Computed values

CaMg11Pd in C2/m
functional: DFT-r2SCAN
volume per atom: 22.8 Å³/atom

MoW₇ in No. 229
functional: DFT-r2SCAN
enthalpy of formation: 0.01 eV per atom

ScY₃ in No. 194
functional: DFT-r2SCAN
volume per atom: 31.4 Å³/atom

GeSiSe₃ in No. 14, (100) face
functional: r2SCAN+rVV10
VBM depth below vacuum (semi-local functional): 5.60 eV
semilocal EA: 3.93 eV

MgIr6Al5 in Immm
functional: DFT-r2SCAN
density ρ: 13.43 g cm⁻³
formation energy ΔEcp relative to the most competing phases: -16 meV atom⁻¹
cohesive energy Ec: 6.19 eV per atom
total DOS at the Fermi energy: 0.10 per eV per atom

stannite copper zinc germanium sulfide
functional: DD-r2SCANH with spin-orbit coupling
calculated electronic band gap: 1.60 eV
experiment: band gap 2.25 eV (stannite, 300 K, direct)

V₂SrO₅ in No. 59, (101) face
functional: r2SCAN+U
ionization potential: 4.36 eV

As₂TeSe₆ in No. 12, (201̄) face
functional: r2SCAN+D4
E_vac − EF: 5.54 eV